| Compound | Space group | Theory | Result |
|---|---|---|---|
| Mg₃FeO₆ | R-3, rhombohedral | r²SCAN+U | electrons per atom (filled shells, Fe 3d) 5.6; band centre from the Fermi level (filled shells, Fe 3d) -5.26 eV; electrons per atom (filled shells, O 2p) 5.1; band centre from the Fermi level (filled shells, O 2p) -2.13 eV |
| Sr₃MgSn₃ | C2/m, monoclinic | r²SCAN | electrons per atom (filled shells, Sn 5s) 1.6; band centre from the Fermi level (filled shells, Sn 5s) -7.50 eV; electrons per atom (filled shells, Sn 5p) 3.8; band centre from the Fermi level (filled shells, Sn 5p) -2.14 eV |
| Rb₂UOCl₅ | I4mm, tetragonal | r²SCAN+U | electrons per atom (filled shells, Rb 4p) 6.0; band centre from the valence band top (filled shells, Rb 4p) -9.77 eV; electrons per atom (filled shells, U 6d) 1.8; band centre from the valence band top (filled shells, U 6d) -3.16 eV; electrons per atom (filled shells, U 5f) 2.7; band centre from the valence band top (filled shells, U 5f) -1.25 eV |
| Cr₂Rh₃Ir₃ | Pm, monoclinic | r²SCAN | electrons per atom (filled shells, Cr 3d) 5.0; band centre from the Fermi level (filled shells, Cr 3d) -2.50 eV; electrons per atom (filled shells, Rh 4d) 8.2; band centre from the Fermi level (filled shells, Rh 4d) -3.39 eV; electrons per atom (filled shells, Ir 5d) 7.8; band centre from the Fermi level (filled shells, Ir 5d) -3.73 eV |
| La₃RhGa₃Si₂ | P-62m, hexagonal | r²SCAN | electrons per atom (filled shells, La 5d) 2.2; band centre from the Fermi level (filled shells, La 5d) -2.56 eV; electrons per atom (filled shells, La 4f) 0.2; band centre from the Fermi level (filled shells, La 4f) -1.89 eV; electrons per atom (filled shells, Rh 4d) 8.2; band centre from the Fermi level (filled shells, Rh 4d) -2.64 eV |
| BiCuNiO4 | Imma | r²SCAN+U | electrons per atom (filled shells, Ni 3d) 8.2; band centre from the Fermi level (filled shells, Ni 3d) -3.51 eV; electrons per atom (filled shells, O 2p) 5.0; band centre from the Fermi level (filled shells, O 2p) -4.01 eV |
| ordered Cs₀.₅Rb₀.₅SrAs | P4mm, tetragonal | r²SCAN+rVV10 | electrons per atom (filled shells, Cs 5p) 6.0; band centre from the valence band top (filled shells, Cs 5p) -9.43 eV; electrons per atom (filled shells, Rb 4p) 6.0; band centre from the valence band top (filled shells, Rb 4p) -12.18 eV; electrons per atom (filled shells, As 4s) 1.8; band centre from the valence band top (filled shells, As 4s) -8.70 eV |
| TaBr₄F₆ | P2₁/c, monoclinic | r²SCAN+rVV10 | electrons per atom (filled shells, Ta 5d) 2.0; band centre from the valence band top (filled shells, Ta 5d) -5.26 eV; electrons per atom (filled shells, Br 4p) 4.7; band centre from the valence band top (filled shells, Br 4p) -2.44 eV; electrons per atom (filled shells, F 2p) 5.5; band centre from the valence band top (filled shells, F 2p) -3.78 eV |